Calculated properties

double perovskite NbAlSr2O6, Se_Al, 1 in 4
functional: r2SCAN meta-GGA
remark: doubtful
M_tot per cell: 0.333 μ_B
maximum local spin moment: 0.086 μ_B

(10-10) hexagonal Co3RuLa2 surface (space group P63/mmc, hexagonal), 13.3 Å film
functional: HSE06 hybrid DFT
remark: doubtful: it includes the strain energy of another functional's geometry
surface energy per unit area: -1.7 J/m^2

rhombohedral ZrInTlBr6 (space group R3, rhombohedral)
functional: rev-vdW-DF2
direction-averaged hole mass mh (harmonic mean): 1.994 mₑ
largest normal-mode wavenumber at the simulation cell's Brillouin-zone center: 218.4 1/cm
mixing energy relative to Tl2ZrBr6 and In2ZrBr6 in the R-3 structure: 0.131 meV/atom

IrNi6Ag (space group Fmmm)
functional: DFT (PBEsol)
computed energy gap: 0.0 eV

(100) tetragonal MoV8 surface (space group I4/mmm, tetragonal), 8.9 Å film
functional: HISS
electron work function: 3.6 eV

Cu2HgSiS4 (space group Pmn21), Au substituting for Si, 1 in 4
functional: HSE06 hybrid DFT
remark: doubtful: the run may have ended in a false, metastable or unconverged electronic or spin state
substitutional energy: 4.7 eV

PbBiO2F (space group P21/m), neutral F vacancy, 30-atom cell
functional: optB86b-vdW
computed largest gap near EF: 1.817 eV
computed HOMO-LUMO gap: 0.000 eV

(10-10) rhombohedral Pt6Ba2GeAs surface (space group R-3m, rhombohedral), 7.7 Å film
functional: r2SCAN+SOC
electron work function: 3.9 eV

tetragonal CuRhTi6 (space group I4/mmm, tetragonal)
functional: DFT (PBEsol)
bulk modulus B: 142 GPa

(11-20) rhombohedral Al2NiSr surface (space group R-3m, rhombohedral), 12.5 Å film
functional: OFR2
electronic DOS in a window of about ±0.2 eV centered on the Fermi energy: 0.717 states/eV per atom

NbNiSi (space group Pnma), (001) surface, 10.5 Å film
functional: SG4
electronic DOS in a window of about ±0.2 eV centered on the Fermi energy: 0.804 states/eV per atom

Mo3Se4 (space group R-3), B substituting for Se (3-fold site), 1 in 16
functional: HSE06 hybrid DFT
computed HOMO-LUMO gap: 0.000 eV

TaCoSi (space group F-43m), Zr substituting for Ta, 1 in 8
functional: HSE06 hybrid DFT
remark: doubtful: it includes the strain energy of another functional's geometry
substitutional energy: 0.6 eV

trigonal SnFe2Ba3O9 (space group P-3m1, trigonal)
functional: MACE-MPA-0 (machine-learned potential)
bulk modulus B: 118 GPa

(001) tetragonal Al2Cr surface (space group I41/amd, tetragonal), 17.3 Å film
functional: HISS
remark: doubtful: it includes the strain energy of another functional's geometry
surface energy per unit area: 1.1 J/m^2

orthorhombic SnHfGe2O8 (space group Cmmm, orthorhombic), S_O (next to 2 Ge and 1 Hf), 1 in 32
functional: HISS
computed largest gap near EF: 3.794 eV
computed HOMO-LUMO gap: 3.794 eV

rhombohedral AuK2Cs3As2 (space group R-3m, rhombohedral)
functional: PET-MAD-S 1.6 (machine-learned potential)
lowest zone-center optical phonon frequency (negative if imaginary): 31.11 1/cm

orthorhombic CuC2N3 (space group Cmcm, orthorhombic), Ir_Cu, 25% Ir
functional: r2SCAN+D3(BJ)-ATM
remark: doubtful: the moment doesn't fit the electron count, so bands are partly filled on this k-mesh
M_tot per cell: 1.333 μ_B
maximum local spin moment: 0.609 μ_B

PtS (space group P42/mmc), Na substituting for Pt, 1 in 16
functional: SOGGA
substitutional energy: 0.2 eV

(111) cubic Ga3Mg surface (space group Pm-3m, cubic), 4.8 Å film
functional: HSE06 hybrid DFT
electron work function: 3.9 eV

(10-11) rhombohedral InAu2Mg4 surface (space group R-3m, rhombohedral), 11.9 Å film
functional: r2SCAN meta-GGA
electronic DOS in a window of about ±0.2 eV centered on the Fermi energy: 0.418 states/eV per atom

3R-CuScO2, As_O, 3.85% As
functional: DFT (PBEsol)
M_tot per cell: 1 μ_B
maximum local spin moment: 0.149 μ_B

(110) tetragonal Ir4Ti4Zr5 surface (space group I4/m, tetragonal), 22.4 Å film
functional: r2SCAN meta-GGA
mean distance to the closest neighbouring atom: 2.634 angstrom
height difference between the highest and lowest nuclei in the film: 21.84 angstrom
shortest interatomic distance d_min: 2.525 angstrom

Mg4TeSeS10 (space group P-1)
functional: PET-OMat-S (machine-learned potential)
remark: doubtful: the cell and its end members may not have kept one structure
mixing energy relative to Mg2TeS5 and Mg2SeS5 in the C2/c structure: 0.253 meV/atom

(100) tetragonal Ag2NaAsO4 surface (space group I-42m, tetragonal), 7.4 Å film
functional: DFT (PBEsol)
valence band maximum below the vacuum level: 5.8 eV

trigonal Al6N5P (space group P31m, trigonal), neutral V_N (site 2 of 2), 36-atom cell, from the pure elements
functional: MACE-MPA-0 (machine-learned potential)
formation energy E_f: 4.5 eV

monoclinic Al3In2Sc2N7 (space group Cm, monoclinic)
functional: HSE06 hybrid DFT
density ρ: 5.646 g/cm³
mean distance to the closest neighbouring atom: 2.071 angstrom
lattice parameter a: 9.739 angstrom
cell parameter along the b axis: 4.426 angstrom
unit-cell parameter c: 6.879 angstrom
β (conventional cell): 98.54 deg

L12 Pt3Sn (space group Pm-3m)
functional: HSEsol
electronic DOS in a window of about ±0.4 eV centered on the Fermi energy: 0.237 states/eV per atom

tetragonal TiKF2Cl2 (space group P4/mmm, tetragonal), Na_K, 1 in 4
functional: DFT (PBEsol)
electronic DOS in a window of about ±0.4 eV centered on the Fermi energy: 0.397 states/eV per atom
spin polarisation near the Fermi level: 95.11 %
M_tot per cell: 4 μ_B
maximum local spin moment: 0.743 μ_B

monoclinic Ag7Au3 (space group C2/m, monoclinic)
functional: r2SCAN+SOC
remark: doubtful: it includes the strain energy of another functional's geometry
E_f: -0.1 eV/atom

tetragonal Rh4Sr2GeSb3 (space group P-4m2, tetragonal), neutral V_Rh (site 1 of 3), 30-atom cell
functional: DFT (PBEsol)
electronic DOS in a window of about ±0.4 eV centered on the Fermi energy: 0.599 states/eV per atom

V2TiGa2 (space group P4/mbm)
functional: HSE06 hybrid DFT
E_f: -0.3 eV/atom